Computed values

[DFT-PBEsol] C2 Si1 W1 (space group P3m1), neutral W-site vacancy (site 1 of 2), 32-atom supercell, -0.5% in-plane biaxial strain, (0001)-oriented in the ordered crystal's frame: mean outward NN displacement Δr around the defect = -0.018 Å, largest host-atom relaxation distance = 0.099 Å
[DFT-PBE] Cd1 Te3 Zn2 (space group Cm), neutral Cd-site vacancy (site 2 of 2), cell size N_atoms = 36: mean outward NN displacement Δr around the defect = -0.271 Å, largest host-atom relaxation distance = 0.335 Å
[DFT-PBEsol] Al1 As3 Ga2 (space group P1), neutral Ga-site vacancy (site 4 of 4), cell size N_atoms = 24: mean outward NN displacement Δr around the defect = -0.207 Å, largest host-atom relaxation distance = 0.251 Å
[DFT-PBEsol] Al1 As4 Ga1 In2 (space group R3m), neutral Al-site vacancy, cell size N_atoms = 32: mean outward NN displacement Δr around the defect = -0.257 Å, largest host-atom relaxation distance = 0.682 Å
[DFT-r2SCAN] Si6Ge5Sn (space group P1), neutral Si vacancy (site 4 of 6), 24-atom cell: mean outward NN displacement Δr around the defect = -0.588 Å, largest host-atom relaxation distance = 2.191 Å
[DFT-PBE] Hf1 N3 Ti1 Zr1 (space group P3m1), neutral N-site vacancy (next to 3 Ti and 3 Zr), cell size N_atoms = 24: mean outward NN displacement Δr around the defect = 0.069 Å, largest host-atom relaxation distance = 0.101 Å
[DFT-PBEsol] Al1 Ga1 Na2 O4 (space group Pc), neutral Ga-site vacancy, cell size N_atoms = 32: mean outward NN displacement Δr around the defect = 0.190 Å, largest host-atom relaxation distance = 0.334 Å
[DFT-r2SCAN] K2 Se3 (space group Cc), neutral Se-site vacancy (7-fold site), cell size N_atoms = 30: mean outward NN displacement Δr around the defect = -0.307 Å, largest host-atom relaxation distance = 0.378 Å
[DFT-PBEsol] Br2 Cl1 Cs1 Sc1 (space group Cmmm), neutral Cs-site vacancy, 30-atom simulation cell, +2.25% equibiaxial strain parallel to (110): mean outward NN displacement Δr around the defect = 0.022 Å, largest host-atom relaxation distance = 0.071 Å
[DFT-PBEsol] alpha-Ga2O3, neutral O-site vacancy, cell size N_atoms = 40: mean outward NN displacement Δr around the defect = -0.087 Å, largest host-atom relaxation distance = 0.296 Å
[DFT-PBE] GaScO3 (space group Cm), neutral O vacancy (next to 1 Ga and 3 Sc), 30-atom cell: mean outward NN displacement Δr around the defect = -0.035 Å, largest host-atom relaxation distance = 0.247 Å
[DFT-PBEsol] Si2 Ta1 (space group P3112), neutral Ta-site vacancy, cell size N_atoms = 27: mean outward NN displacement Δr around the defect = -0.073 Å, largest host-atom relaxation distance = 0.166 Å
[DFT-PBEsol] YScAl2N4 (space group P2/m), neutral Al-on-Sc antisite, 32-atom cell: mean outward NN displacement Δr around the defect = -0.072 Å, largest host-atom relaxation distance = 0.077 Å
[DFT-PBEsol] C1 Ge1 Si2 (space group Cm), neutral C-site vacancy (site 2 of 3), cell size N_atoms = 36: mean outward NN displacement Δr around the defect = -0.087 Å, largest host-atom relaxation distance = 0.523 Å
[PBE+D3(BJ)] 1T-TiS2 (space group P-3m1), neutral Ti vacancy, under +1.5% of biaxial strain in the (0001) plane, 27-atom cell (remark: doubtful: the cell, or its vacuum, may be too small for this result): mean outward NN displacement Δr around the defect = 0.053 Å, largest host-atom relaxation distance = 0.602 Å
[DFT-r2SCAN] Ga1 In1 O4 Zn1 (space group R3m), neutral Ga-site vacancy, cell size N_atoms = 28: mean outward NN displacement Δr around the defect = 0.173 Å, largest host-atom relaxation distance = 0.441 Å
[DFT-PBEsol] Ge3 N8 Si2 Sn1 (space group Pm), neutral N-site vacancy (site 7 of 8), cell size N_atoms = 28: mean outward NN displacement Δr around the defect = -0.068 Å, largest host-atom relaxation distance = 0.071 Å
[DFT-PBE] BaSrF2I2 (space group Imma), neutral Ba-on-Sr antisite, 24-atom cell: mean outward NN displacement Δr around the defect = 0.059 Å, largest host-atom relaxation distance = 0.102 Å
[DFT-PBEsol] Ag4In (space group P-6m2), neutral In vacancy, 40-atom cell: mean outward NN displacement Δr around the defect = 0.006 Å, largest host-atom relaxation distance = 0.924 Å
[DFT-r2SCAN] YB2C2 (space group P4/mbm), neutral C vacancy, 40-atom cell: mean outward NN displacement Δr around the defect = 0.070 Å, largest host-atom relaxation distance = 0.531 Å
[DFT-r2SCAN] cubic double perovskite Cs2AgInBr6, neutral Ag on the In site, cell size N_atoms = 40: mean outward NN displacement Δr around the defect = 0.095 Å, largest host-atom relaxation distance = 0.095 Å
[DFT-PBEsol] Sn2SiGe3 (space group P3m1), neutral Si-on-Sn antisite (site 1 of 4), 36-atom cell: mean outward NN displacement Δr around the defect = -0.182 Å, largest host-atom relaxation distance = 0.210 Å
[DFT (LDA)] Co1 Fe1 O6 Sr2 (space group Fm-3m), neutral Co on the Fe site, cell size N_atoms = 40: mean outward NN displacement Δr around the defect = 0.014 Å, largest host-atom relaxation distance = 0.014 Å
[DFT-PBEsol] CoZnSiO4 (space group Imma), neutral Co vacancy, 28-atom cell: mean outward NN displacement Δr around the defect = 0.080 Å, largest host-atom relaxation distance = 0.096 Å